{"compound": "tetragonal ScV2Ga4 (101)", "space_group": "I4/mmm, #139", "system": "t_film = 8.0 Å", "method": "DFT-HSE06", "remark": "doubtful: it includes the strain energy of another functional's geometry", "surface energy [J/m2]": 1.7}
{"compound": "monoclinic La6GeSe5 (010)", "space_group": "C2/m, #12", "system": "t_film = 19.3 Å", "method": "DFT-PBEsol", "surface energy [J/m2]": 0.9}
{"compound": "tetragonal SrGaAlSe4 (100)", "space_group": "P4/nbm, #125", "system": "t_film = 11.5 Å", "method": "DFT-PBEsol", "surface energy [J/m2]": 0.3}
{"compound": "tetragonal Mg6CuZn (100)", "space_group": "I4/mmm, #139", "system": "t_film = 4.4 Å", "method": "DFT-HSE06", "remark": "doubtful: it includes the strain energy of another functional's geometry", "surface energy [J/m2]": 0.8}
{"compound": "Ba2Pd6CuP", "space_group": "R-3m", "system": "(10-10) surface, 7.8 Å film", "method": "DFT-PBEsol", "surface energy [J/m2]": 1.0}
{"compound": "monoclinic TaNi4Ga (100)", "space_group": "C2/m, #12", "system": "t_film = 8.5 Å", "method": "DFT-r2SCAN", "surface energy [J/m2]": 2.0}
{"compound": "monoclinic CoCrP2 (010)", "space_group": "P21/m, #11", "system": "t_film = 6.1 Å", "method": "DFT (LDA)", "remark": "doubtful: it includes the strain energy of another functional's geometry", "surface energy [J/m2]": 2.6}
{"compound": "hexagonal SrZn2 (10-11)", "space_group": "P6/mmm, #191", "system": "t_film = 14.2 Å", "method": "DFT-r2SCAN", "surface energy [J/m2]": 0.7}